DFT results

Electron carriers in ScI3O9 (R-3, #148) was studied in HSE06+SOC, where its Seebeck coefficient at 300 K (doping 1e+18 per cm³) equals -620 μV/K, its Seebeck coefficient at 300 K (doping 1e+19 per cm³) equals -424 μV/K, its Seebeck coefficient at 300 K (doping 1e+20 per cm³) equals -248 μV/K and its Seebeck coefficient at 300 K (doping 1e+21 per cm³) equals -107 μV/K.

Electron carriers in Bi2ErO4Br (P4/mmm, #123) was studied in HSE06, where its Seebeck coefficient at 900 K (doping 1e+18 per cm³) equals -472 μV/K, its Seebeck coefficient at 900 K (doping 1e+19 per cm³) equals -278 μV/K and its Seebeck coefficient at 900 K (doping 1e+20 per cm³) equals -111 μV/K.